DFT results

## Y2ScN2 in Cm, no. 8
PET-OMat-S (machine-learned potential) results
bulk modulus: 98 GPa

## TaZn2Al in P4/mmm
HSE06 hybrid DFT results
bulk modulus: 137 GPa

## TiRuRhIn in F-43m
PET-MAD-S 1.6 (machine-learned potential) results
bulk modulus: 196 GPa

## CuAlSeS in Cm, no. 8
SevenNet-0 (machine-learned potential) results
bulk modulus: 67 GPa

## ZrMo2N3 in P-6m2, no. 187
PET-OMAD-S (machine-learned potential) results
bulk modulus: 292 GPa

## In4Al2AsBi5 in P3m1, no. 156
DFT (PBEsol) results
bulk modulus: 40 GPa

## Ca3At2I4 in P-1, no. 2
DFT-LDA results
bulk modulus: 16 GPa

## CdScSbTe in R3m, no. 160
PET-OMat-S (machine-learned potential) results
bulk modulus: 37 GPa

## half-Heusler TaPtGa
PET-OMAD-S (machine-learned potential) results
bulk modulus: 182 GPa

## PdRh2Ga3 in P4/mmm
DFT (PBEsol) results
bulk modulus: 188 GPa

## Mg5SeS2Te2 in Imm2
PET-MAD-S 1.6 (machine-learned potential) results
bulk modulus: 45 GPa

## BaAg2Ga2 in I4/mmm
DFT (PBEsol) results
bulk modulus: 60 GPa